r2SCAN+rVV10 predicts that one Na atom on free-standing single-layer trigonal-prismatic (1H) MoS2 with one top-face S vacancy, at 6% biaxial tensile strain (at the site where it settles coming from above) has a Bader charge of Na of 0.89 e, a Hirshfeld moment of Na of 0.02 μB, a net spin moment of 1 μB, a shortest Na-S distance of 3.06 Å and a shortest Na-Mo distance of 3.30 Å.
r2SCAN meta-GGA predicts that a sodium substitutional on cadmium adjacent to a vacant cadmium site in CdTe (charge -1, atom: Na with 6 Te at 3.08 to 3.84 Å and 2 Cd at 3.42 Å, part of the defect) has a Bader charge of Na (ground state) of 0.85 e.
r2SCAN meta-GGA predicts that vacancy-mediated sodium diffusion in hexagonal Os [P6_3/mmc, #194] (substitutional on the Os site, paired with V_Os) has a Bader charge of Na (in the lowest state) of 0.74 e, a magnetic moment of Na (in the lowest state) of 0 μB, a relaxation volume (in the lowest state) of -1.5 Å³ and a shortest Na-Os distance (in the lowest state) of 2.66 Å.
r2SCAN meta-GGA predicts that sodium interstitial in amorphous GeSe (+1 charge state, average over supercells) (remark: a learned potential made the glass) has a Bader charge of Na (at the transition state of migration) of 0.84 e, a net spin moment (at the transition state of migration) of 0.0 μB, a distance from Na to its nearest atom (at the transition state of migration) of 2.69 Å and a strain energy of the glass (at the transition state of migration) of 0.52 eV.
r2SCAN meta-GGA gives sodium hopping between interstitial positions in orthorhombic Ni2Si [Pnma, #62] (c > a > b) a Bader charge of Na (in the lowest state) of 0.76 e, a magnetic moment of Na (in the lowest state) of 0 μB, a relaxation volume (in the lowest state) of 26.3 Å³, a shortest Na-Si distance (in the lowest state) of 2.55 Å and a shortest Na-Ni distance (in the lowest state) of 2.63 Å.
r2SCAN meta-GGA predicts that vacancy-mediated sodium diffusion in hexagonal NbB2 [P6/mmm, #191] (substitutional on the Nb site, paired with V_Nb) has a Bader charge of Na (at the transition state) of 0.78 e, a magnetic moment of Na (at the transition state) of 0.01 μB, a relaxation volume (at the transition state) of 2.5 Å³, a shortest Na-B distance (at the transition state) of 2.38 Å and a shortest Na-Nb distance (at the transition state) of 2.56 Å.